Simulation summary

Within RPBE against the same mixture relaxed again, AlZr2C MAX phase (compare: mixture) is found to have a ΔE_RPBE vs. competing-phase mixture of 15 meV atom⁻¹. Within DFT-PBEsol, InGaTe2 (space group I4/mcm) is found to have a net spin moment of 0.00 μB/atom. potassium copper telluride (KCuTe) (space group P63/mmc, #194) was studied in DFT-HSE06, where its theoretical band gap equals 1.61 eV. Within DFT-r2SCAN, mercury cadmium sulfide (HgCd2S3) (space group Cc, #9) is found to have a cell volume per atom of 25.6 A^3/atom. ordered Mg0.2Zn0.8S (space group P3m1, #156) was studied in r2SCAN, without spin-orbit coupling, over all directions, where its electron effective mass m* equals 0.22 m_e. titanium iron cobalt germanide (TiFeCoGe) (space group F-43m, #216) was studied in DFT-r2SCAN, where its shear modulus equals 108 GPa and its Young's modulus equals 271 GPa. Hf4BN2 (space group Cmcm, #63) was studied in DFT-r2SCAN, where its cell volume per atom equals 13.6 A^3/atom. BeCN2 (100) (space group I-4m2, #119) was studied in DFT-r2SCAN, where its VBM depth below vacuum equals 6.33 eV.